Simulation summary

* CB4Cl6O (space group R3m), at 1.5 GPa: GW (G0W0@HSE06) calculated minimum direct band gap 7.127 eV
* tetragonal Hf3Ba4Se10 (space group I4/mmm): TASK calculated minimum direct band gap 1.541 eV
* nitronium nitrate (N2O5) (space group P6_3/mmc), at 1 GPa: AM05 calculated minimum direct band gap 1.240 eV
* tetragonal RbCs3Se2 (space group P-4m2): DFT-HSE06 calculated minimum direct band gap 2.603 eV, harmonic mean of the directional hole effective masses 2.043 m_0
* tetragonal HgZn2CdS4 (space group I-4), on the lattice of CdZn2HgSe4: DFT-HSE06 calculated minimum direct band gap 1.648 eV, harmonic mean of the directional hole effective masses 0.336 m_0
* rhombohedral TiSrF6 (space group R-3m): DFT-HSE06 calculated minimum direct band gap 6.690 eV
* orthorhombic GeClF3 (space group Cmc2_1), at 4 GPa: HSE06+D3 calculated minimum direct band gap 6.214 eV
* KBaP (space group F-43m), -1.2% biaxial strain in the (110) plane: GW (G0W0@r²SCAN) calculated minimum direct band gap 2.237 eV